Simulation summary

TaAg3Al2 (P63/mmc) was studied in PET-OMAD-S (machine-learned potential), where its volume equals 16.4 Å³ per atom.
CaBi2HfO6 (R3) was studied in r²SCAN (remark: doubtful), where its hole mass (harmonic mean over directions) equals 2.784 m_e.
Within r²SCAN, CaAl2Se2S2 (P-4) is found to have a mean electron effective mass of 0.32 electron masses.
Cd3HgSe4 (R3m) was studied in PET-OMAD-S (machine-learned potential), where its volume equals 28.3 Å³ per atom.
Within PBEsol, CaAu2 (P6/mmm) (remark: doubtful) is found to have a mean Fermi velocity of 8.801 10⁵ m/s.
Within PET-OMAD-S (machine-learned potential), W3Ge4 (I4/mmm) is found to have an elastic constant C44 of 156.9 GPa, a Poisson's ratio (Hill average) of 0.233, a longitudinal speed of sound in a polycrystal of 5.291 km/s, a transverse speed of sound in a polycrystal of 3.123 km/s and an elastic Debye temperature of 418.1 K.
Within r²SCAN, GaN4 (C2/m) (remark: doubtful) is found to have a formation energy of 0.57 eV per atom.
Ti3Ni3GeSi2 (Imm2) was studied in HSE06, where its calculated smallest direct gap equals 1.148 eV and its median energy of the optical transitions equals 3.072 eV.
Within PBEsol, ScAgCr2O8 (I-4m2) (under an applied pressure of 8 GPa) is found to have a volume of 11.5 Å³ per atom.
Within r²SCAN, MgVF6 (C2/m) is found to have a shortest distance from F to its first shell of neighbours of 1.758 Å and a longest distance from F to its first shell of neighbours of 1.972 Å.
Within PBEsol, FeCo7 (Fmmm) is found to have a calculated band gap of 0.00 eV.
Within HSE06, ZrPt7 (Fm-3m) is found to have a density of states within about 0.2 eV of the Fermi level of 0.774 states/eV per atom.
Within r²SCAN, Ru4Pd5 (I4/mmm) is found to have a density of 12.07 g/cm³, a mean distance to the nearest neighbour of 2.613 Å, a lattice constant a of 8.221 Å, a lattice constant c of 3.812 Å and a mean distance from the Pd site to its 12 nearest neighbours of 2.751 Å.
Within r²SCAN, Mg8TiSi3S16 (Pm) is found to have a formation energy of -1.39 eV per atom.
Within PBEsol, HfO2 (Pca21) (-2.25% strain applied along the [001] axis) is found to have a mean electron effective mass of 1.68 electron masses.
Co6Pd2Sn3Sb (Pmm2) was studied in v2-sregTM, where its density of states within about 0.4 eV of the Fermi level equals 0.913 states/eV per atom, its spin polarisation near the Fermi level equals -40.93 % and its largest spin moment on one atom equals 1.163 μB.
Within PBEsol, Cs4CdAs2 (R-3m) (remark: doubtful) is found to have a static dielectric constant of 9.3.
Within PBEsol, Lu3MnFeSb3O14 (R-3m) (remark: not the ground state) is found to have a density of states within about 0.4 eV of the Fermi level of 0.257 states/eV per atom, a spin polarisation near the Fermi level of -14.10 % and a largest spin moment on one atom of 4.376 μB.
Within r2SCAN-L, MnMoP2 (P63/mmc) (remark: doubtful) is found to have a formation energy of -0.60 eV per atom.
TiNb3O8 (P-3m1) was studied in LDA (remark: doubtful), where its volume equals 11.8 Å³ per atom.
Within SevenNet-0 (machine-learned potential), Ti2Ni4ZnAl (P-3m1) is found to have an elastic constant C44 of 25.30 GPa, a Poisson's ratio (Hill average) of 0.401, a longitudinal speed of sound in a polycrystal of 5.732 km/s, a transverse speed of sound in a polycrystal of 2.328 km/s and an elastic Debye temperature of 330.7 K.
C10H6Cl2N2S2 (P-1) (at 3 GPa) was studied in optB88-vdW, where its mean electron effective mass equals 0.85 electron masses.
Within MACE-MPA-0 (machine-learned potential), Ag2CdZrSSe3 (Amm2) (remark: without LO-TO splitting) is found to have a highest zone-center phonon frequency of 281 cm⁻¹.
Within MACE-MPA-0 (machine-learned potential), Ni2AuSn (P4/mmm) is found to have a volume of 14.8 Å³ per atom.